## Fe1 Pd1 (Fddd, #70)
SevenNet-l3i5 (machine-learned potential) results
highest phonon frequency at q = 0 for the cell used in the calculation: 222.5 cm⁻¹

## ordered TaAs0.25P1.75 (P1, #1)
r2SCAN results
highest phonon frequency at q = 0 for the cell used in the calculation: 437.2 cm⁻¹
mixing energy relative to TaP2 and TaAs2 in the C2/m structure: 7.178 meV per atom

## O1 Pb4 S3 (Pm, #6)
rVV10 results
highest phonon frequency at q = 0 for the cell used in the calculation: 316.5 cm⁻¹

## H3 Li2 Rb1 (I4/mmm, #139)
r2SCAN results
highest phonon frequency at q = 0 for the cell used in the calculation: 1020 cm⁻¹

## BaMnSO (P21/m), +2% biaxial strain in the (010) plane
PBEsol results
remark: doubtful: it relaxed to a cell whose proportions differ from the given one's by over 8%
highest phonon frequency at q = 0 for the cell used in the calculation: 625.3 cm⁻¹
largest atomic spin magnetic moment: 3.481 μB
energy difference ΔE with respect to the unstrained lattice: 7.046 meV per atom
half-trace of the in-plane stress tensor (compression negative): 2.832 GPa

## BaSr3O4 (Pm-3m)
PBEsol results
highest phonon frequency at q = 0 for the cell used in the calculation: 291.7 cm⁻¹
mixing energy relative to BaO and SrO in the Fm-3m structure: 38.09 meV per atom

## ordered Ga0.75Al0.25As (Amm2, #38)
MACE-MPA-0 (machine-learned potential) results
highest phonon frequency at q = 0 for the cell used in the calculation: 331.5 cm⁻¹

## Ge1 O2 (Fddd, #70)
PBEsol results
highest phonon frequency at q = 0 for the cell used in the calculation: 797.6 cm⁻¹

## Cu2AlGaS2Se2 (C2)
r2SCAN results
highest phonon frequency at q = 0 for the cell used in the calculation: 417.4 cm⁻¹
mixing energy relative to CuAlSSe and CuGaSSe in the I212121 structure: 1.139 meV per atom

## Au2 Ba2 Na2 Se3 Te1 (P1, #1)
r2SCAN results
highest phonon frequency at q = 0 for the cell used in the calculation: 231.2 cm⁻¹
mixing energy relative to NaAuBaSe2 and NaAuBaTe2 in the P2/c structure: 5.815 meV per atom

## F4 Rb2 Ta1 (Fmmm, #69)
r2SCAN results
remark: doubtful: the cells may differ in a second way, such as a distortion that only some of them made, so their differences needn't come from the stated change
highest phonon frequency at q = 0 for the cell used in the calculation: 448.2 cm⁻¹

## As3 Ga2 In2 Sb1 (Fmm2, #42)
r2SCAN results
highest phonon frequency at q = 0 for the cell used in the calculation: 238.8 cm⁻¹

## Al1 La1 S2 (Pm, #6)
PET-OMat-S+D3(BJ) (machine-learned potential) results
highest phonon frequency at q = 0 for the cell used in the calculation: 397.1 cm⁻¹

## CdHgC4N4Se2S2 (C2)
r2SCAN results
highest phonon frequency at q = 0 for the cell used in the calculation: 2200 cm⁻¹
mixing energy relative to CdHgC4N4Se4 and CdHgC4N4S4 in the I-4 structure: 0.178 meV per atom

## S5 Se1 Te1 Zn7 (Cm, #8)
HSE06 results
highest phonon frequency at q = 0 for the cell used in the calculation: 331.6 cm⁻¹
mixing energy relative to Zn7Se6Te and Zn7S6Te in the Imm2 structure: 2.158 meV per atom

## O5 Sr2 W1 (C2/c, #15), (001) in-plane biaxial strain of -1.2%
PBEsol results
highest phonon frequency at q = 0 for the cell used in the calculation: 866.8 cm⁻¹
energy difference ΔE with respect to the unstrained lattice: 2.047 meV per atom
half-trace of the in-plane stress tensor (compression negative): -1.956 GPa

## Au1 Ca1 Te3 Y1 (Cmcm, #63)
PET-MAD-S 1.6 (machine-learned potential) results
highest phonon frequency at q = 0 for the cell used in the calculation: 179.1 cm⁻¹

## As2 Be1 Ge1 (I-42d, #122)
PBEsol results
highest phonon frequency at q = 0 for the cell used in the calculation: 549.7 cm⁻¹

## BeZnGe2P2As2 (P1)
HSE06 results
highest phonon frequency at q = 0 for the cell used in the calculation: 562.1 cm⁻¹
mixing energy relative to BeGePAs and ZnGePAs in the Cc structure: 12.10 meV per atom

## L12 Co3Al
MEAM (force field) results
highest phonon frequency at q = 0 for the cell used in the calculation: 319.8 cm⁻¹

## V4 W1 (P-1, #2)
PET-OMat-S (machine-learned potential) results
highest phonon frequency at q = 0 for the cell used in the calculation: 248.8 cm⁻¹

## Mg2 O1 S1 (Cmmm, #65)
r2SCAN+D3(BJ) results
highest phonon frequency at q = 0 for the cell used in the calculation: 557.8 cm⁻¹
mixing energy relative to MgS and MgO in the P42/mnm structure: 71.17 meV per atom

## Al2 O6 Sn1 Sr1 (R3, #146)
r2SCAN results
highest phonon frequency at q = 0 for the cell used in the calculation: 753.1 cm⁻¹

## Ba2TiSnO6 (Fm-3m)
LDA results
highest phonon frequency at q = 0 for the cell used in the calculation: 776.7 cm⁻¹

## F2 H8 N1 P1 (F-43m, #216)
SevenNet-0+D3(BJ) (machine-learned potential) results
highest phonon frequency at q = 0 for the cell used in the calculation: 2966 cm⁻¹

## Bi1 Br3 Cl3 Hg1 Rb1 (P1, #1)
r2SCAN results
highest phonon frequency at q = 0 for the cell used in the calculation: 240.0 cm⁻¹
mixing energy relative to RbHgBiBr6 and RbHgBiCl6 in the P312 structure: -3.832 meV per atom

## Na1 O1 (P-6m2, #187)
PBEsol results
highest phonon frequency at q = 0 for the cell used in the calculation: 779.6 cm⁻¹

## Ca3 Cu1 Mn1 O5 (Imm2, #44)
MACE-MPA-0 (machine-learned potential) results
highest phonon frequency at q = 0 for the cell used in the calculation: 581.7 cm⁻¹
mixing energy relative to Ca3Cu2O5 and Ca3Mn2O5 in the Immm structure: -14.98 meV per atom

## Cu2 K1 Na1 Se2 (P-3m1, #164)
PBEsol results
highest phonon frequency at q = 0 for the cell used in the calculation: 225.4 cm⁻¹

## CaLuCo2Ge2 (C2/m)
PET-OMat-S (machine-learned potential) results
highest phonon frequency at q = 0 for the cell used in the calculation: 227.0 cm⁻¹

## Cs2KMoBr3F3 (Fmm2)
PBEsol results
highest phonon frequency at q = 0 for the cell used in the calculation: 471.1 cm⁻¹

## K2 O2 Pd1 (Immm, #71)
PBEsol results
highest phonon frequency at q = 0 for the cell used in the calculation: 533.0 cm⁻¹